DFT results

crystal	case	theory	remark	log10 of the rate constant of the reaction from the adsorbed state in s⁻¹ (400 °C)
methylated amorphous SiO$_{2}$ with 2.8 Si-CH$_{3}$/nm² and 1.4 OH/nm² (model of SiOCH)	reaction O-H* + MoCl5 → O-MoCl4* + HCl at a full inhibitor layer of acetic acid (bound by AcOH + OH* → C2H3O2* + H2O; 0.7 per nm²), 1.45 nm² supercell, gas pressure 10 Pa	transition-state theory on optB88-vdW//r2SCAN+rVV10	not checked against measurements; one patch of a glass that a learned potential made; the slab may have a lower form; with estimated vibrations	-3.1